compound	space group	system	functional	result
Cs2NiBr5	I4mm	(100) surface, 15.0 Å film	HSE06 hybrid DFT	computed E_gap 1.02 eV
SnPd₂SrAs	#42	-	PET-MAD-S 1.6 (machine-learned potential)	cell volume per atom 21.8 Å³/atom
Nb₄BC	#43	-	MACE-MPA-0 (machine-learned potential)	arithmetic mean of the Voigt and Reuss shear moduli 67.24 GPa; isotropic Young's modulus in the Voigt–Reuss–Hill (VRH) scheme 183.5 GPa; highest Gamma-point phonon wavenumber of the calculated cell 571.3 1/cm; enthalpy of mixing ΔH_mix from the Pnnm end members Nb₂C and Nb₂B -5.938 meV/atom; isotropic Poisson ratio (VRH) 0.365; polycrystalline longitudinal elastic wave velocity v_l 6.434 km/s
Ni₁₄FeSi	#123	neutral Ni vacancy (V_Ni) (site 4 of 5), supercell size: 32 atoms	GAM	electronic DOS in a window of about ±0.4 eV centered on the Fermi energy 1.230 states/eV per atom; spin polarization near the Fermi level -67.27 %; net spin magnetisation per cell 20.7 μB; largest local magnetic moment (spin contribution) 3.084 μB